compound, space group, system, functional, remark, net spin moment of the cell [μB], largest spin moment on one atom [μB]
HfZrGeTiO8, #82, "neutral vacant germanium site (Va_Ge), simulation box of 60 atoms", PBEsol, -, 4, 0.607
Lu4S5O, C2, "As substituting for S (site 3 of 3), 5% As", PBEsol+D3(BJ), -, 1, 0.545
Al5P4As, I-4, "neutral Al-on-As antisite, 40-atom cell", r2SCAN+D3(BJ), -, 2, 0.201
LaCuOSe, #129, "neutral copper on the selenium site (Cu_Se), simulation box of 32 atoms", PBE, -, 1, 0.183
YScInN3, Imm2, "Ba substituting for Y, 1 in 5", PBEsol, -, 0.919, 0.118
HfSn2S5Se, #156, "selenium-site phosphorus (P_Se), 1 out of 4", PBE+D3(BJ), "doubtful: the moment doesn't fit the electron count, so bands are partly filled on this k-mesh", 0.778, 0.203
Ga2Al2PAs3, #1, "neutral gallium on the arsenic site (Ga_As) (site 3 of 3), simulation box of 32 atoms", PBE, "doubtful: the moment doesn't fit the electron count, so bands are partly filled on this k-mesh", 1.7, 0.265
Ga5AlP2As4, Pm, "Ge substituting for As (site 2 of 4), 12.5% Ge", PBE, doubtful, 0.000, 0.000